Simulation summary

Q: What does r²SCAN+rVV10 give for trigonal Mn2NiO8 (P-3)?
A: The E_f is -1.19 eV/atom.

Q: What does LDA give for tetragonal CuMoNi2 (P4/mmm)?
A: The DOS within ~0.2 eV of E_F is 0.734 states/eV per atom and the mean magnitude of the group velocity on the Fermi surface is 3.697 10⁵ m/s.

Q: What does GAM give for a neutral tantalum vacancy (V_Ta) in rhombohedral S4TaW (R3m) (calculated in a cell of 24 atoms)?
A: The DOS within ~0.4 eV of E_F is 0.300 states/eV per atom.

Q: What does optB88-vdW give for the (100) surface of tetragonal Ag2AlGaY (P4/nmm) (6.2 Å thick layer)?
A: The DOS within ~0.2 eV of E_F is 0.590 states/eV per atom.

Task: estimate the r2SCAN result for a neutral As vacancy (site 3 of 3) in Al6PAs5 (C2) (48-atom cell, from the pure elements).
Answer: formation energy 4.46 eV

Q: What does HISS give for the (010) surface of orthorhombic Al5BaPd2 (Immm) (18.3 Å thick layer)?
A: The work function Φ is 3.38 eV.

Q: What does MS-PBEl give for monoclinic CdS3SeZn3 (Cm) (remark: doubtful: it includes the strain energy of another functional's geometry)?
A: The E_f is -0.67 eV/atom.

Q: What does HSE06 give for the (100) surface of Ca2HfO4 (Pbam) (8.5 Å film)?
A: The calculated min. direct gap is 3.504 eV.

Task: estimate the LAK result for a neutral Cu-on-Al antisite (site 2 of 3) in CuAl5 (P-6m2) (24-atom cell).
Answer: DOS within ~0.4 eV of E_F 0.366 states/eV per atom

Q: What does rVV10 give for the (0001) surface of hexagonal Li2SiZn (P63/mmc) (12.2 Å thick layer)?
A: The calculated band gap E_g is 0.00 eV.

Task: estimate the revTPSS result for a neutral silicon vacancy (V_Si) (site 1 of 2) in rhombohedral Ge7Si4Sn3 (R3) (28-atom cell, μ_i = μ_i(pure element)) (remark: doubtful: it includes the strain energy of another functional's geometry).
Answer: formation energy 2.24 eV

Task: estimate the r2SCAN result for hafnium at the zirconium position (Hf_Zr) in orthorhombic AuB2Zr2 (Cmmm) (1 out of 12).
Answer: substitution energy 0.08 eV